{"compound": "MoSi₃C₄", "space_group": "P3m1, No. 156", "system": "(11-20) surface plane, 4.7 Å thin film", "method": "DFT (PBE)", "E_vac − E_F [eV]": 4.83}
{"compound": "WMoN", "space_group": "I-4m2", "system": "(100) surface, 4.2 Å film", "method": "DFT (PBEsol)", "density of states N(E) averaged over approximately E_F ± 0.2 eV [states/eV per atom]": 0.862}